Calculated properties

[r²SCAN+rVV10] BiSbTe3 (P2/m), interstitial F, an ordered alloy: distance from the F atom to its nearest neighbour, Sb (charge +1) = 2.08 Å